We ran LDA on Ti<sub>4</sub>CuGaN<sub>2</sub>(11-20) surface (#187) (7.4 Å film) (remark: doubtful: it includes the strain energy of another functional's geometry) and found that its surface energy is 2.37 J/m².
We ran r²SCAN+D3(BJ) on an isolated sheet of MgTe (#166) (2 layers) and found that its ionization energy is 6.02 eV.
We ran HSE06 on the (110) surface of Ta2VFe (P4/mmm) (8.7 Å film) and found that its density of states within about 0.2 eV of the Fermi level is 0.640 states/eV per atom, its spin polarisation near the Fermi level is -9.67 % and its largest spin moment on one atom is 2.275 μB.
We ran r²SCAN on Cl<sub>O</sub> in Ba<sub>2</sub>LaRhO<sub>6</sub> (#225) (1 in 18) and found that its substitution energy is 0.76 eV.